Computed values

r2SCAN on HSE06 geometries predicts that a complex of a titanium-for-silicon substitution and interstitial hydrogen (Ti_Si–H_i) in 4H-SiC [P6_3mc] (4H polytype, charge 0, spin 1/2, on the quasi-cubic site of Si, about Cs symmetry, nucleus: Si with 4 C at 1.88 to 1.91 Å, 3.39 Å from the atom with the most spin) (remark: this charge is never the stable one; the isotropic part lacks core polarization) has a ²⁹Si isotropic hyperfine coupling constant of -16.2 MHz and a b(²⁹Si) (A∥ = a + 2b) of -1.12 MHz.

HSE predicts that a complex of a hafnium-for-aluminum substitution and a magnesium-for-aluminum substitution (Hf_Al–Mg_Al) in alpha-Al2O3 (charge +1, spin 1/2, about C1 symmetry, nucleus: Al with 6 O at 1.81 to 2.00 Å, 1.84 Å from the atom with the most spin) (remark: the isotropic part lacks core polarization) has an a_iso(²⁷Al) of -28.0 MHz and an axial part b of the aluminum-27 hyperfine interaction (A∥ = A_iso + 2b) of 0.90 MHz.

r2SCAN+rVV10 on rev-vdW-DF2 geometries predicts that an ordered monolayer of the phosphonic acid C11H26NO3P (R-PO(OH)2 → RPO3H* + H*, R = 11-aminoundecyl, H* on a surface anion) on clean rutile TiO2(110) (Γ = 3.49 molecules nm⁻², 2/cell) (remark: this kind of calculation missed its lab check; sensitive to the slab's thickness; such changes were mostly too negative; protons moved, so the layer isn't quite the equation's product) has a WF shift vs. uncoated substrate (flat-band vacuum-level step) of -2.33 eV.

r2SCAN+rVV10 on rescaled r2SCAN geometries gives S bound to the Si vacancy in IrSi [Pnma] (remark: not checked against measurements) a log10 of the vacancy concentration per host atom required to trap 50% of the S at 100 °C of -64.5, a log10 of the vacancy concentration per host atom required to trap 50% of the S at 400 °C of -36.1 and a log10 of the vacancy concentration per host atom required to trap 50% of the S at 800 °C of -23.0.

transition-state theory with Eckart tunneling on PW6B95-D3(BJ)//ωB97X-D3(BJ) predicts that the protolytic elimination of CH4 from In(CH3)3 + HBr to form In(CH3)2Br in the gas phase (remark: the same calculation in ωB97M-V missed its lab check on rates) has a log10(k∞/cm³ molecule⁻¹ s⁻¹) at 100 °C of -14.1, a log10(k∞/cm³ molecule⁻¹ s⁻¹) at 200 °C of -13.9, a log10(k∞/cm³ molecule⁻¹ s⁻¹) at 300 °C of -13.8 and a log10(k∞/cm³ molecule⁻¹ s⁻¹) at 400 °C of -13.6.

HSE06 ΔSCF on r2SCAN+rVV10 geometries predicts that a surface Al atom (bonded to 3 N, and to N of the adsorbate; level with the adsorbate-free surface's top heavy atom) beside reacted SiH3(NMe2) (split into C2H8NSi (on Al and N) and H (on Al)) on bare AlN(10-10) (coverage 1.08 per nm²) (remark: its lab check passed, but had no case like this; other products may be lower) has an Al 2p3/2 binding energy shift relative to the substrate peak of 0.27 eV.

rev-vdW-DF2 gives the sublimation 1/2 Zn2(C6H14O2PSe2)4(s) → ZnC12H28O4P2Se4(g) (C6H14O2PSe2 has SMILES CC(C)OP(=[Se])([Se-])OC(C)C) (crystal of discrete molecules packed in C2/c, 2 f.u. in the primitive cell) (remark: this method missed its lab check on differences between like compounds; this functional's sublimation energies depend on the pseudopotentials) an energy of sublimation in the static-lattice approximation of 154.7 kJ mol⁻¹ and a sublimation enthalpy at 298 K from the static energy with a −2RT correction of 149.7 kJ mol⁻¹.

r²SCAN predicts that S on Ge's site in diamond-cubic Ge [Fd-3m] (at the measured lattice, charge 0, C3v symmetry, atom: the defect's S, with 3 Ge as neighbours) (remark: the structure may be metastable in r2SCAN; may depend on the cell's size and k-points) has an on-site force constant along the stiffest axis (all other atoms fixed) of 8.42 eV/Å², a self-force constant along the middle principal axis with the rest of the lattice frozen of 8.41 eV/Å² and a self-force constant along the softest principal axis with the rest of the lattice frozen of 1.19 eV/Å².

r2SCAN on HSE06 geometries gives a complex of a sulfur-for-oxygen substitution and a zirconium-for-silicon substitution (S_O–Zr_Si) in quartz (SiO2) [P3_221] (spin-1/2 center with charge +3 and roughly C1 symmetry) a combined contribution of all oxygen atoms to the net spin magnetisation of 0.29 electrons, a combined contribution of all sulfur atoms to the net spin magnetisation of 0.70 electrons, a combined contribution of all silicon atoms to the net spin magnetisation of 0.00 electrons and a combined contribution of all zirconium atoms to the net spin magnetisation of 0.00 electrons.

harmonic transition-state theory on RPBE//rev-vdW-DF2 gives CHC(ads) → C2(ads) + H(ads) over Si-precovered (14.4 per nm²) Ru/Si-terminated RuSi(110) of the CsCl type (supercell area of 0.97 nm²) (remark: an adsorbed state may be short-lived; the barrier may be too high, as the path starts above the reactants' lowest state; the surface itself rearranges) a log10 kf(200 °C) in s⁻¹ of -5.5, a log10 kf(300 °C) in s⁻¹ of -2.1 and a log10 kf(400 °C) in s⁻¹ of 0.3.

r²SCAN predicts that Gd,Ti-codoped t-Hf0.5Zr0.5O2 (P42/nmc) with 6.25% Gd and 3.12% Ti on the cation sublattice and 1.56% of O sites vacant for charge compensation (σ = 0, single SQS configuration, Zr15Hf14Gd2TiO63) (remark: not checked against measurements) has an average high-frequency dielectric constant ε∞ of 4.89.

LAK on r2SCAN geometries predicts that a Zn atom (bonded to 4 O and 1 H; to 4 O without the defect; 1.81 Å from the defect) at interstitial H (charge -1; as H on metal; nearest metals Zn at 1.6 Å, Zn at 1.8 Å, Zn at 2.2 Å, Zn at 3.3 Å and Zn at 3.3 Å) in amorphous In-Zn mixed oxide with a molar In-to-Zn ratio of 1:5 (remark: such values missed their lab check; a learned potential made the glass; usually not the lowest form at this charge; includes a lasting rearrangement of the glass) has a QCC C_Q for Zn-67 of 19.5 MHz.

binary-encounter-Bethe (BEB) theory on G0W0 levels//ωB97X-D3(BJ) predicts that gaseous ZnEt(iBu) (name: ethyl(isobutyl)zinc) (remark: not checked against measurements) has a Maxwellian electron-impact ionization rate coefficient at Te = 2 eV of 5.4e-16 m³/s, a Maxwellian electron-impact ionization rate coefficient at Te = 3 eV of 4.3e-15 m³/s, a Maxwellian electron-impact ionization rate coefficient at Te = 5 eV of 2.8e-14 m³/s and a Maxwellian electron-impact ionization rate coefficient at Te = 10 eV of 1.4e-13 m³/s.

transition-state theory on PBEsol with r2SCAN+rVV10's prefactor gives one W adatom at the A step of Os(0001), the step with a square microfacet (remark: the same calculation in r2SCAN+rVV10 missed its lab check on barriers) a terrace diffusion hop rate per path at 25 °C of 0.62 s⁻¹, a terrace diffusion hop rate per path at 100 °C of 210 s⁻¹, a terrace diffusion hop rate per path at 250 °C of 170000 s⁻¹ and a terrace diffusion hop rate per path at 400 °C of 6.6e+06 s⁻¹.

GGA-PBEsol predicts that Ge/Ce-codoped Hf0.5Zr0.5O2 in the antipolar Pbca phase, 6.25 cation% Ge and 6.25 cation% Ce (σ = 0, single SQS configuration, Hf14Zr14Ge2Ce2O64) (remark: not checked against measurements) has an energy above the polar orthorhombic phase (Pca2_1) of 8.7 meV per formula unit.

r2SCAN with a full core hole predicts that an O atom (of a hydroxyl; neighbours In at 2.22 Å (which has 5 O), Ga at 2.22 Å (6 O), In at 2.43 Å (6 O); H at 0.971 Å; 0.97 Å from the defect) at interstitial H (charge +1; as a hydroxyl; nearest metals In at 2.6 Å, Ga at 2.6 Å, In at 2.7 Å, In at 2.8 Å and In at 3.5 Å) in amorphous In-Ga mixed oxide with a molar In-to-Ga ratio of 2:1 (1 eV broadening, energies calibrated against the measured ZnO peak) (remark: such values missed their lab check; a learned potential made the glass) has an O K-edge onset energy (σ = 0.25 Mb) of 533.16 eV, a spectral centroid Ec of the oxygen K-edge absorption in the range 528 to 548 eV of 538.95 eV and an O K-edge XAS peak position (only peak) of 535.3 eV.

ωB97M-V//ωB97X-D3(BJ) predicts that the reactant complex of the gas-phase ligand exchange Ni(Me-amd)2 + AlH3 → NiH(Me-amd) + AlH2(Me-amd) (singlet; Me-amd: N,N'-dimethylacetamidinate) (remark: not checked against measurements; spin-contaminated) has a ΔH_298 with respect to the isolated reactants of -142.0 kJ mol⁻¹.

G0W0@ωB97X-D3(BJ)//ωB97X-D3(BJ) gives gaseous AlCl2(OSiMe3) (name: dichloro(trimethylsiloxo)aluminium) (remark: not checked against measurements) a binding energy of occupied level 8, counted from the highest, with levels of like energy grouped of 13.7 eV, a binding energy of occupied level 9, counted from the highest, with levels of like energy grouped of 13.7 eV, a binding energy of occupied level 10, counted from the highest, with levels of like energy grouped of 14.2 eV, a binding energy of occupied level 11, counted from the highest, with levels of like energy grouped of 14.7 eV, a binding energy of occupied level 12, counted from the highest, with levels of like energy grouped of 15.2 eV and a binding energy of occupied level 13, counted from the highest, with levels of like energy grouped of 17.4 eV.

r²SCAN gives a Ga atom (bonded to 5 O; to 6 O without the defect; 2.07 Å from the defect) at an O vacancy (charge +2; the missing O was bonded to 1 In and 3 Ga; nearest metals Ga at 2.1 Å, Ga at 2.2 Å, Ga at 2.3 Å, In at 2.5 Å and Ga at 3.1 Å) in amorphous In-Ga-Zn oxide (In:Ga:Zn = 1:4:1) (remark: not checked against measurements; a learned potential made the glass; includes a lasting rearrangement of the glass; without the cell's charged background, about 0.2 eV higher per unit of positive charge; with the core hole its sign may differ) an initial-state contribution to the Ga 1s binding energy shift from the average over Ga atoms in the defect-free film of 0.34 eV and a defect-induced initial-state shift in the Ga 1s binding energy of the same atom of -0.01 eV.

G0W0@ωB97X-D3(BJ)//ωB97X-D3(BJ) gives gaseous Ga(OAc)3 (name: tris(acetato)gallium) (remark: not checked against measurements) a binding energy of occupied level 14, counted from the highest, with levels of like energy grouped of 16.7 eV, a binding energy of occupied level 15, counted from the highest, with levels of like energy grouped of 17.1 eV, a binding energy of occupied level 16, counted from the highest, with levels of like energy grouped of 18.6 eV, a binding energy of occupied level 17, counted from the highest, with levels of like energy grouped of 19.2 eV, a binding energy of occupied level 18, counted from the highest, with levels of like energy grouped of 24.5 eV and a binding energy of occupied level 19, counted from the highest, with levels of like energy grouped of 24.6 eV.

r2SCAN+rVV10 predicts that the band of the rock of CH2 bonded to C and N (mixed with the rock of CH3 bonded to C; the higher in wavenumber of 2 such; one mode per cell) at the reacting site before the step O-H* + O-SiH2(NEt2)* → (O)2SiH2* + HNEt2 (earlier: SiH2(NEt2)2 binds at O-H and loses NEt2 as HNEt2) on amorphous InGaZnO4 with 6.9 OH per nm² (1.2 nm² cell) (remark: one small patch, and a learned potential made the glass) has a proportion of the band due to the named motion of 37 %.

r2SCAN+rVV10 gives a Nb adatom on Cu(100) (before reaction with the surface) (remark: this method missed its lab check) an energy released on adsorbing a free atom from vacuum (positive if exothermic) of 3.72 eV.

GGA-PBEsol predicts that the band of the rock of CH3 bonded to Si (mixed with the antisymmetric Si-C stretch of CH3 bonded to Si; the lower in wavenumber of 2 such; 2 modes per cell) at the reacting site after the step Si-H* + SiMe3(NMe2) → Si-SiMe3* + HNMe2 on Si(111) with a full monolayer of H in on-top sites (1.2 nm² surface cell) (remark: not checked against measurements; the product may have lower forms; rough, from few k-points) has an in-plane IR intensity per cell (x + y) of 9.1 km/mol.

GGA-PBEsol gives the band of the Si-C stretch of CH3 bonded to Si (the lower in wavenumber of 2 such; one mode per cell) at the reacting site after the step N-H* + SiMe2(NMe2)2 → N-SiMe(NMe2)2* + CH4 on β-Si3N4(0001) with 6.0 NH2 and 6.0 NH per nm² (1.5 nm² cell) (remark: such values missed their lab check in r2SCAN+rVV10; the product may have lower forms) a harmonic vibrational wavenumber ν̃ of 700 cm^-1.

ωB97M-V//ωB97X-D3(BJ) predicts that the gas-phase dissociative ionization e⁻ + Ga(NH2)(NHtBu)2 → Ga(NH2)(NHtBu)⁺ + NHtBu + 2 e⁻ (remark: not checked against measurements) has a thermochemical threshold at 0 K of 9.68 eV.

rev-vdW-DF2 predicts that the reaction MoH2(EtCp)2* + O* → MoH2(cyclo[C(CH2CH2)CHCHCHCH])(EtCp)* + OH* on Mo(110) precovered with 9.1 O per nm² (supercell area of 1.75 nm²) (remark: this method missed its lab check on clean surfaces' barriers; an adsorbate's ring lies on the surface, and has nearly left its metal) has an activation barrier with respect to the separately adsorbed reactants of 2.47 eV.

r2SCAN+rVV10 gives 2H-MoS2 (P63/mmc) with Ti on 12.5% of the Mo sites (2.3×10²¹ cm⁻³) (bulk layered crystal, periodic array of neutral dopants, at the undoped r2SCAN+rVV10 lattice, site symmetry -6m2) (remark: not checked against measurements) an average bond length around Ti of 2.396 angstrom, a displacement Δr of Ti relative to the host lattice site of 0.00 angstrom and an average distance from the original host atom to its nearest neighbors before substitution of 2.405 angstrom.

DD-PBE0 on HSE06 geometries gives a complex of a carbon-for-oxygen substitution and a fluorine-for-oxygen substitution (C_O–F_O) in HfZrO4 [Pc] (polar orthorhombic phase with Hf and Zr ordered in alternate (001) planes, defect charge -2, S = 1/2, on the O site having 1 Hf + 2 Zr neighbours at a mean 2.11 Å and the O site having 2 Hf + 2 Zr neighbours at a mean 2.19 Å, roughly C1 symmetry) a combined contribution of all carbon atoms to the net spin magnetisation of 0.00 electrons, a combined contribution of all fluorine atoms to the net spin magnetisation of 0.02 electrons, a combined contribution of all hafnium atoms to the net spin magnetisation of 0.12 electrons, a combined contribution of all oxygen atoms to the net spin magnetisation of 0.29 electrons and a combined contribution of all zirconium atoms to the net spin magnetisation of 0.57 electrons.

harmonic transition-state theory on r2SCAN+rVV10//rev-vdW-DF2 gives the reaction Al(CH3CH(CH2)CH3)3* → Al(CH3CH(CH2)CH3)2* + CH3CH(CH2)CH3* on Al-terminated θ-CuAl2(001) precovered with 1.6 hfac per nm² (1.83 nm² cell, hfac: hexafluoroacetylacetonate) (remark: the same calculation in rev-vdW-DF2 missed its lab check on clean surfaces' barriers; the surface itself rearranges; it may split as it lands; the barrier may be far too high, as the top wasn't joined to the reactant; no saddle, as the path falls straight to the products; may be too fast, as any rise to the separated fragments isn't counted) a log10 kf(200 °C) in s⁻¹ of 9.1, a log10 kf(300 °C) in s⁻¹ of 9.3 and a log10 kf(400 °C) in s⁻¹ of 9.4.

RPBE//rev-vdW-DF2 predicts that the reaction CH3CH2OH* → CH2CH2OH* + H* on Rh(111) precovered with 1.9 (MeCp) per nm² (1.57 nm² cell) has an ETS − E(separately adsorbed products) of 0.61 eV.

HSE06 ΔSCF predicts that a Ga atom (bonded to 5 O at 1.91 to 2.01 Å; 3.7 Å from the defect's centre; 0.6 Å into the amorphous InGaZnO4 from the interface) at a Ga vacancy with added 2 H (charge -1; 2.3 Å into the amorphous InGaZnO4 from the interface) in a stack of amorphous Al2O3 film on amorphous InGaZnO4 (remark: atoms' shifts narrowly missed their lab check; one small model of the interface; includes a wider rearrangement of the stack; an unsure alignment; the passivant doesn't stay bonded at the defect) has a Ga 2p chemical shift relative to the same atom in the absence of the defect of -0.87 eV.

r2SCAN-D4//ωB97X-D3(BJ) predicts that gas-phase Ir(1,5-cod)Cp + N2H4 ⟶ Ir(NH2NH)(1,5-cod) + CpH (cod: 1,5-cyclooctadiene) (remark: the same calculation in ωB97M-V missed its lab check on transition metals' reaction enthalpies) has a ΔrH(298 K) of 125.4 kJ mol⁻¹.